Computed values

Calculations on Ba(VO)$_{2}$(AsO$_{4}$)$_{2}$ [Cc, #9] with r2SCAN+U yield an electron band mass of 8.90 m₀.

Calculations on K3TiBr6 [P21/c] with r2SCAN+U+rVV10 yield an electron band mass of 22.00 m₀.

With r2SCAN meta-GGA, we obtain for Rb$_{3}$AlO$_{3}$ [C2/m, #12] an electron band mass of 0.41 m₀.

Calculations on Ca$_{8}$As$_{5}$H [I-4, #82] with r2SCAN+rVV10 yield an electron band mass of 2.40 m₀.

With r2SCAN meta-GGA, we obtain for La$_{2}$Si$_{2}$O$_{7}$ [P1, #1] an electron band mass of 5.90 m₀.

Calculations on Hf2Se3S [Pmn21] with r2SCAN+rVV10 yield an electron band mass of 0.69 m₀.

Calculations on KVSbI6 [P312] with r2SCAN+U+rVV10 yield an electron band mass of 1.10 m₀.

With r2SCAN+rVV10, we obtain for C$_{24}$H$_{21}$F$_{2}$NO$_{3}$ [P1, #1] an electron band mass of 7.30 m₀.

With r2SCAN meta-GGA, we obtain for Cu$_{2}$HgO$_{4}$ [I4$_{1}$/amd, #141] an electron band mass of 1.60 m₀.

With r2SCAN+rVV10, we obtain for AgAsP2Se6 [R-3] an electron band mass of 1.10 m₀.

With r2SCAN+rVV10, we obtain for LaZnInSe$_{3}$ [P2$_{1}$/m, #11] an electron band mass of 0.56 m₀.

Calculations on CaCl$_{2}$ [Pbcn, #60] with r2SCAN+rVV10 yield an electron band mass of 1.00 m₀.